| Formula | System | Theory | Remark | Result |
|---|---|---|---|---|
| gaseous Fe(CO)4(PH3) | name: tetracarbonyl(phosphine)iron | binary-encounter-Bethe (BEB) theory on G0W0 levels//ωB97X-D3(BJ) | not checked against measurements | peak electron-impact total ionization cross section (TICS) 20.5 Å²; electron energy at the ionization cross section maximum 91 eV |
| gaseous V(O)H | name: hydridooxovanadium | binary-encounter-Bethe (BEB) theory on G0W0 levels//ωB97X-D3(BJ) | not checked against measurements | peak electron-impact total ionization cross section (TICS) 6.41 Å²; electron energy at the ionization cross section maximum 83 eV |
| gaseous CFClBr | name: bromochlorofluoromethyl radical | binary-encounter-Bethe (BEB) theory on Hartree-Fock orbitals with an ωB97M-V threshold | this method missed its lab check | peak electron-impact total ionization cross section (TICS) 9.04 Å² |
| gaseous AlMe(NH3) | name: ammine(methyl)aluminium | binary-encounter-Bethe (BEB) theory on Hartree-Fock orbitals with an ωB97M-V threshold | this method missed its lab check | peak electron-impact total ionization cross section (TICS) 10.7 Å² |
| gaseous InHEt2 | name: diethylhydridoindium | binary-encounter-Bethe (BEB) theory on G0W0 levels//ωB97X-D3(BJ) | this method missed its lab check | peak electron-impact total ionization cross section (TICS) 17.6 Å² |
| gaseous CH2FCH=CH2 | name: 3-fluoropropene | binary-encounter-Bethe (BEB) theory on G0W0 levels//ωB97X-D3(BJ) | this method missed its lab check | peak electron-impact total ionization cross section (TICS) 8.64 Å² |
| gaseous Hf(O)H2 | name: dihydridooxohafnium | binary-encounter-Bethe (BEB) theory on G0W0 levels//ωB97X-D3(BJ) | not checked against measurements | peak electron-impact total ionization cross section (TICS) 7.63 Å²; electron energy at the ionization cross section maximum 71 eV |
| gaseous AlMe3(NH3) | name: amminetrimethylaluminium | binary-encounter-Bethe (BEB) theory on G0W0 levels//ωB97X-D3(BJ) | this method missed its lab check | peak electron-impact total ionization cross section (TICS) 17.1 Å² |
| gaseous tBuF | name: tert-butyl fluoride | binary-encounter-Bethe (BEB) theory on G0W0 levels//ωB97X-D3(BJ) | this method missed its lab check | peak electron-impact total ionization cross section (TICS) 12.1 Å² |
| gaseous PbI4 | name: lead tetraiodide | binary-encounter-Bethe (BEB) theory on Hartree-Fock orbitals with an ωB97M-V threshold | this method missed its lab check; too low, as an outer core shell is left out | peak electron-impact total ionization cross section (TICS) 25.7 Å² |
| gaseous Zn(acac) | name: (acetylacetonato)zinc | binary-encounter-Bethe (BEB) theory on G0W0 levels//ωB97X-D3(BJ) | this method missed its lab check | peak electron-impact total ionization cross section (TICS) 18.2 Å² |
| gaseous Pt(CO)3(PH3) | name: tricarbonyl(phosphine)platinum | binary-encounter-Bethe (BEB) theory on G0W0 levels//ωB97X-D3(BJ) | not checked against measurements | peak electron-impact total ionization cross section (TICS) 20.7 Å²; electron energy at the ionization cross section maximum 78 eV |
| gaseous CoMe2 | name: dimethylcobalt | binary-encounter-Bethe (BEB) theory on G0W0 levels//ωB97X-D3(BJ) | not checked against measurements | peak electron-impact total ionization cross section (TICS) 10.2 Å²; electron energy at the ionization cross section maximum 84 eV |
| gaseous HfCl3(NEt2) | name: trichloro(diethylamido)hafnium | binary-encounter-Bethe (BEB) theory on G0W0 levels//ωB97X-D3(BJ) | not checked against measurements | peak electron-impact total ionization cross section (TICS) 28.0 Å²; electron energy at the ionization cross section maximum 72 eV |
| gaseous Si(SiMe3)F3 | name: trifluoro(trimethylsilyl)silane | binary-encounter-Bethe (BEB) theory on Hartree-Fock orbitals with an ωB97M-V threshold | this method missed its lab check | peak electron-impact total ionization cross section (TICS) 15.9 Å² |
| gaseous Cu(C2H4) | name: (ethylene)copper | binary-encounter-Bethe (BEB) theory on G0W0 levels//ωB97X-D3(BJ) | not checked against measurements | peak electron-impact total ionization cross section (TICS) 10.6 Å²; electron energy at the ionization cross section maximum 76 eV |